First-principles data

Q: What does SG4 give for tetragonal ordered Hf$_{0.2}$Zr$_{0.8}$C(110) (#139) (slab thickness = 7.0 Å)?
A: The N(E) within ~0.2 eV of E$_{F}$ is 0.185 states/eV per atom.

Task: estimate the HSEsol result for tetragonal MnCoGa(110) (#107) (slab thickness = 10.4 Å) (remark: doubtful: the run may have ended in a false, metastable or unconverged electronic or spin state).
Answer: N(E) within ~0.2 eV of E$_{F}$ 0.253 states/eV per atom, spin polarization ratio near the Fermi energy 29.80 % and largest single-site spin moment (m$_{max}$) 3.945 μ_B

Q: What does r2SCAN give for tetragonal Ta$_{8}$Au(110) (#139) (slab thickness = 13.6 Å)?
A: The N(E) within ~0.2 eV of E$_{F}$ is 0.945 states/eV per atom.

Q: What does r2SCAN give for orthorhombic Nb$_{5}$Bi(100) (#65) (slab thickness = 9.2 Å)?
A: The N(E) within ~0.2 eV of E$_{F}$ is 0.847 states/eV per atom.

Task: estimate the PBEsol result for hexagonal V$_{4}$N$_{2}$PAs (#187).
Answer: N(E) within ~0.2 eV of E$_{F}$ 0.661 states/eV per atom, Hill-averaged shear modulus G$_{H}$ 109.0 GPa, polycrystalline Young's modulus (Hill) 282.9 GPa, c$_{11}$ 353.2 GPa, c$_{12}$ 146.9 GPa and c$_{13}$ 181.1 GPa

Task: estimate the HSE06 result for hexagonal Y$_{3}$PtIn$_{5}$(10$\bar{1}$0) (#189) (slab thickness = 6.4 Å) (remark: doubtful).
Answer: N(E) within ~0.2 eV of E$_{F}$ 0.671 states/eV per atom

Q: What does r2SCAN give for tetragonal HfCu$_{2}$(110) (#139) (slab thickness = 6.9 Å)?
A: The N(E) within ~0.2 eV of E$_{F}$ is 0.461 states/eV per atom.

Q: What does HSE06 give for the (110) surface of W2IrRh (P4/mmm) (7.7 Å film)?
A: The N(E) within ~0.2 eV of E$_{F}$ is 0.743 states/eV per atom.

Q: What does MS0 give for the (101) surface of PrFe2Si2 (I4/mmm) (3.6 Å film)?
A: The N(E) within ~0.2 eV of E$_{F}$ is 0.452 states/eV per atom, the spin polarization ratio near the Fermi energy is -2.09 % and the largest single-site spin moment (m$_{max}$) is 1.451 μ_B.

Task: estimate the PBEsol result for a (10-10) film of Y3PdAl3Si2 (about 12 Å thick (on the ordered crystal's own axes), with Lu for the outermost Y).
Answer: N(E) within ~0.2 eV of E$_{F}$ 0.320 states/eV per atom

Task: estimate the HISS result for cubic PuRh$_{3}$(111) (#221) (slab thickness = 6.8 Å) (remark: doubtful: the cells may be in different spin or electronic states, so their differences needn't come from the stated change).
Answer: N(E) within ~0.2 eV of E$_{F}$ 0.711 states/eV per atom

Task: estimate the r2SCAN+rVV10 result for cubic RuCoGaGe(110) (#216) (slab thickness = 8.3 Å).
Answer: N(E) within ~0.2 eV of E$_{F}$ 0.497 states/eV per atom

Task: estimate the r2SCAN-L result for the (100) surface of PdZn3 (I4/mmm) (9.2 Å film).
Answer: N(E) within ~0.2 eV of E$_{F}$ 0.317 states/eV per atom

Task: estimate the PBEsol result for NbMn$_{2}$ Laves phase(10$\bar{1}$0) (slab thickness = 8.2 Å).
Answer: N(E) within ~0.2 eV of E$_{F}$ 1.525 states/eV per atom

Task: estimate the HSE06 result for hexagonal BaAuGe (#187).
Answer: N(E) within ~0.2 eV of E$_{F}$ 0.659 states/eV per atom and average v$_{F}$ 4.577 10⁵ m/s

Task: estimate the PBEsol result for the (110) surface of YScCu (I4mm) (14.1 Å film).
Answer: N(E) within ~0.2 eV of E$_{F}$ 1.338 states/eV per atom

Task: estimate the HSE03+SOC result for tetragonal Mg$_{3}$Au$_{2}$In(101) (#123) (slab thickness = 9.4 Å) (remark: doubtful).
Answer: N(E) within ~0.2 eV of E$_{F}$ 0.327 states/eV per atom

Q: What does r2SCAN give for the (11-20) surface of PdAuNiSn2 (P3m1) (6.6 Å film) (remark: doubtful)?
A: The N(E) within ~0.2 eV of E$_{F}$ is 0.434 states/eV per atom.

Q: What does r2SCAN+rVV10 give for the (100) surface of ZrNiGe (P4/nmm) (13.3 Å film)?
A: The N(E) within ~0.2 eV of E$_{F}$ is 0.679 states/eV per atom.

Task: estimate the optB88-vdW result for monoclinic La$_{3}$In$_{2}$Ga$_{2}$(010) (#12) (slab thickness = 4.1 Å).
Answer: N(E) within ~0.2 eV of E$_{F}$ 1.160 states/eV per atom

Task: estimate the PBEsol result for a (010)-cut slab of Sr$_{2}$Ag$_{2}$Ge (around 12 Å in thickness, indices relative to the ordered structure's axes, outermost Ag exchanged for Au).
Answer: N(E) within ~0.2 eV of E$_{F}$ 0.431 states/eV per atom

Task: estimate the r2SCAN result for the (110) surface of YRhPdZn (F-43m) (11.4 Å film).
Answer: N(E) within ~0.2 eV of E$_{F}$ 0.411 states/eV per atom

Task: estimate the PBEsol result for tetragonal Co$_{2}$Pt$_{3}$(110) (#139) (slab thickness = 3.8 Å).
Answer: N(E) within ~0.2 eV of E$_{F}$ 1.478 states/eV per atom, spin polarization ratio near the Fermi energy -55.22 % and largest single-site spin moment (m$_{max}$) 2.080 μ_B

Task: estimate the WC result for the (001) surface of ScPtGe (Pnma) (11.1 Å film) (remark: doubtful).
Answer: N(E) within ~0.2 eV of E$_{F}$ 0.513 states/eV per atom